First-principles data

amorphous InGaZnO<sub>4</sub> quenched at 270 K/ps, O atom (bonded to 3 In; to 3 In and 1 Zn without the defect; 3.92 Å from the defect) at an O vacancy holding two H (charge 0; as two H on metals; the missing O was bonded to 1 In, 1 Ga and 2 Zn; nearest metals Ga at 1.9 Å, Zn at 2.1 Å, Zn at 3.1 Å, In at 3.3 Å and In at 3.4 Å) / r2SCAN (remark: not checked against measurements; a learned potential made the glass; includes a lasting rearrangement of the glass; with the core hole its sign may differ) / O 1s binding energy shift in the initial-state approximation, relative to the O mean in the pristine film: -0.12 eV / initial-state O 1s core-level binding energy shift relative to the same atom in the defect-free structure: 0.07 eV